First-principles data

InCuP2Se6 (space group #163) (+0.75% biaxial strain in the (0001) plane) was studied in PBE+D3(BJ), where its energy difference ΔE with respect to the unstrained lattice equals 0.885 meV atom⁻¹ and its direction-averaged in-plane stress σip (positive for tension) equals 0.877 GPa. Within PET-MAD-S 1.6 (machine-learned potential), SnAuCu (space group #139) (-1.5% biaxial strain in the (110) plane) is found to have an energy difference ΔE with respect to the unstrained lattice of 3.204 meV atom⁻¹ and a direction-averaged in-plane stress σip (positive for tension) of -1.923 GPa. Within MACE-MPA-0 (machine-learned potential), epsilon-FeSi (space group #198) (+1% biaxial strain in the (111) plane) is found to have an energy difference ΔE with respect to the unstrained lattice of 2.537 meV atom⁻¹ and a direction-averaged in-plane stress σip (positive for tension) of 3.727 GPa. Within PET-OMat-S (machine-learned potential), ordered Hf0.75Zr0.25C (space group #166) (-2.25% uniaxial strain along [0001]) is found to have an energy difference ΔE with respect to the unstrained lattice of 7.440 meV atom⁻¹ and a uniaxial tensile stress (negative in compression) of -8.461 GPa.